[r2SCAN+SOC] Ba3Zn4Ga2 (C2/m), neutral antisite gallium on the zinc sublattice (GaZn) (next to 2 Ga and 1 Zn), 27 atoms per supercell: density of electronic states g(E) within roughly 0.4 eV on either side of the Fermi level = 0.805 states/eV per atom
[DFT-PBEsol] CsReCl6 (R-3): volume per atom = 28 Å³ per atom